DFT results

## amorphous oxide of In and Ga in the atomic ratio 1:5, O atom (bonded to 3 Ga; 2.73 Å from the defect) at an O vacancy holding two H (charge 0; as two H on metals; the missing O was bonded to 3 Ga; nearest metals Ga at 2.0 Å, Ga at 2.1 Å, Ga at 2.5 Å, Ga at 3.4 Å and In at 3.5 Å)
LAK on r2SCAN geometries results
remark: such values missed their lab check; a learned potential made the glass
¹⁷O QCC (C_Q): 4.88 MHz

## amorphous indium gallium zinc oxide with an atomic ratio of In:Ga:Zn = 1:4:1, O atom (bonded to 2 Ga and 1 Zn at 1.80 to 2.19 Å), quenched sample no. 4, free of defects
r²SCAN results
remark: such values missed their lab check; a learned potential made the glass
¹⁷O QCC (C_Q): 6.34 MHz
EFG asymmetry parameter η: 0.09

## amorphous indium gallium zinc oxide with an atomic ratio of In:Ga:Zn = 1:1:2, O atom (bonded to 2 In and 2 Zn; 2.92 Å from the defect) at an O vacancy holding two H (charge 0; as two H on metals; the missing O was bonded to 1 Ga and 2 Zn; nearest metals Ga at 1.9 Å, Zn at 1.9 Å, Zn at 2.1 Å, Zn at 3.1 Å and Ga at 3.3 Å)
r²SCAN results
remark: such values missed their lab check; a learned potential made the glass
¹⁷O QCC (C_Q): -3.24 MHz
EFG asymmetry parameter η: 0.82

## amorphous oxide of Ga and Zn in the atomic ratio 1:1, O atom (bonded to 2 Ga and 1 Zn at 1.81 to 1.93 Å), quenched sample no. 3, free of defects
HSE06 on r2SCAN geometries results
remark: such values missed their lab check; a learned potential made the glass
¹⁷O QCC (C_Q): 5.43 MHz